Computed values

Formula; Symmetry; Case; Functional; Remark; Result
Al₃Y; No. 194; interstitial N (Nᵢ); DFT-r2SCAN; -; "relaxation volume V_rel calculated with a supercell of 288 lattice sites 1.7 Å^3; distance from the point-defect atom to the closest aluminum atom 1.96 Å; net atomic charge of the N defect atom from Bader analysis -2.39 e"
rhodium; No. 225; isolated 1.33 nm thick (100) slab, 7 ML, T = 300 K, I ∥ [011]; PBEsol on rescaled r2SCAN geometries; not checked against measurements; "conductance per unit width in the ballistic limit 30.0 G₀/nm; specific ballistic conductance Gb/A 1.76 ×10¹⁵ S/m²; ballistic conductance per unit area relative to bulk 0.755; relative conductivity σ/σ_bulk (constant-τ approximation, same τ for both) 0.608"
1T-hafnium disulfide; No. 164; interstitial Si (Siᵢ); DFT-HSE06; "the guest may have taken a host atom's site; this charge state isn't settled"; "minimum Si–S interatomic distance in charge state +4 2.13 Å; minimum Si–S interatomic distance in charge state +2 2.22 Å"
amorphous InGaZnO4 of low density (5.53 g/cm³); -; O atom (bonded to 2 In and 1 Ga at 1.84 to 2.12 Å), defect-free, quenched sample 5; LAK on r2SCAN geometries; "such values missed their lab check; a learned potential made the glass"; ¹⁷O C_Q 4.58 MHz
amorphous In-Ga-Zn oxide (In:Ga:Zn = 3:1:2); -; In atom (bonded to 5 O at 2.07 to 2.23 Å), defect-free, quenched sample 5; LAK on r2SCAN geometries; "such values missed their lab check, which had only other elements; a learned potential made the glass"; ¹¹⁵In nuclear quadrupole coupling constant (C_Q) 321 MHz
tetragonal ZrO₂:Ti (P42/nmc, Ti at 6.25% of cations); -; lattice-matched to the polar phase's (001) plane under -3% biaxial strain, own minimum-energy orientation, cation disorder from a single Zr₃₀Ti₂O₆₄ SQS; r2SCAN+rVV10; not checked against measurements; calculated band gap (counting any defect levels) 3.9 eV
otherwise clean Si(001)-2x1 strained in plane by −1.5%; -; "reaction SiH2* → SiH* + H* (decomposition of an adsorbed fragment; the group's H moves to a surface Si atom that is bonded to its site) bridging neighbouring atoms of two dimers in one row (Si and Si), in-plane supercell area 2.29 nm²"; r2SCAN+rVV10; not checked against measurements; best-site reaction energy to the product, among the sites sampled -0.39 eV
clean (1̄11)-oriented monoclinic HfO₂ surface; -; "C atom (in C3H9Si; bonded to 3 H and Si; one of 3 alike) of the adsorbed product of the step SiMe3Cl → SiMe3* + Cl*, θ = 0.76 nm⁻²"; r2SCAN+rVV10; the product may have lower forms; "minimum C–H bond length 1.09 Å; largest bond length d(C–H) 1.10 Å; internuclear distance of the carbon-silicon bond 1.87 Å; z − z(top heavy atom of the adsorbate-free surface) 2.3 Å"